CsCrSe2(11-20) surface (R-3m, #166), 9.6 Å film
functional: LDA
remark: doubtful: it includes the strain energy of another functional's geometry
E_surf: 0.52 J/m2

Mn2ZnC(11-20) surface (R-3m, #166), 7.0 Å film
functional: HSE06
electronic density of states near the Fermi level (within about 0.2 eV): 0.349 states/eV per atom
spin polarization ratio near the Fermi energy: -6.28 %
maximum atom-resolved spin moment: 3.320 μB

LiLaGe2 (Pnma, #62), neutral lithium-site vacancy, 32-atom cell
functional: HSE06
electronic density of states near the Fermi level (within about 0.4 eV): 0.210 states/eV per atom

CuZnOS (P3m1, #156)
functional: LDA
formation enthalpy: -0.85 eV per atom

Bi5Sb3O14 (P-1)
functional: PBEsol
absorption edge at α = 10 μm⁻¹: 2.744 eV
reflectance R at λ = 589 nm: 20.46 %
real part of the complex refractive index at 589 nm: 2.622
589 nm extinction coefficient: 0.259
real part of the complex refractive index at 193 nm: 2.182
193 nm extinction coefficient: 1.565

TlAsTe2 (R3m, #160), neutral copper interstitial, 28-atom cell, from the pure elements
functional: HSE06
remark: doubtful: it includes the strain energy of another functional's geometry
defect formation energy: 0.47 eV

MgCdZn2Te4(11-20) surface (R3m, #160), 8.8 Å film
functional: LDA
ionization potential: 5.50 eV

Ti2CrSi2 (P4/mbm, #127)
functional: PBEsol
incompressibility: 176 GPa

Sr2NiPt5Ga8 (Cm), middle pair
functional: r2SCAN+rVV10
remark: doubtful: the reference from which the result counts may be unsound
pair interaction energy (negative = attractive): -0.282 eV

CsRbPtBi2 (Cmcm, #63)
functional: HSE06
volume: 40.2 Å^3/atom

TiVO4(010) surface (P21/m, #11), 11.0 Å film
functional: mBEEF
net magnetic moment μ: 0.17 μ_B/atom

Ir6Al2B (Fm-3m), (111) surface, 4.5 Å film
functional: r2SCAN
work function φ: 5.46 eV

Rb2ZrBr5Cl (I4mm, #107)
functional: r2SCAN
formation enthalpy: -2.04 eV per atom

Ga4AlAs4Sb (R3m, #160)
functional: r2SCAN
theoretical HOMO-LUMO gap: 0.125 eV

Ti7FeCo5 (Cm, #8)
functional: PBEsol
volume: 12.9 Å^3/atom

AgBSe2 (P-1, #2), sheet, 2 layers
functional: HSE06+D3
ionization potential: 6.04 eV